DFT results

(010) Ru$_3$Co$_2$Ni$_2$ surface (Cm), 5.1 Å thick by BEEF-vdW => work function 4.70 eV
(100) Y$_2$Sc$_2$Ge$_2$N surface (I4/mmm), 10.6 Å thick by SOGGA => work function 3.28 eV
Ni2Ga2Al (P-3m1), (11-20) surface, 6.0 Å film by HSE06 => work function 4.74 eV
(100) VW$_3$N$_4$ surface (Imm2), 7.1 Å thick by r2SCAN => work function 4.60 eV
(110) Mn$_2$FeAs surface (F$\bar{4}$3m), 6.0 Å thick by HISS (remark: doubtful) => work function 4.21 eV
(110) TiMoSn surface (I4/mmm), 4.4 Å thick by r2SCAN => work function 4.16 eV
(100) Sc$_5$Fe surface (C2/m), 15.3 Å thick by vdW-DF-C09 => work function 2.43 eV
(010) Pb$_3$S$_2$Te surface (C2/c), 6.5 Å thick by PBEsol => work function 4.43 eV
(001) Ti$_2$CrCN$_2$ surface (Immm), 13.3 Å thick by r2SCAN => work function 3.29 eV
(110) Ni$_2$GaSi surface (P4/mmm), 7.9 Å thick by WC => work function 4.85 eV
(100) Pb$_3$S$_2$Se surface (Immm), 10.5 Å thick by LDA => work function 4.63 eV
(11$\bar{2}$0) ScZrN$_2$ surface (R$\bar{3}$m), 11.2 Å thick by r2SCAN => work function 2.49 eV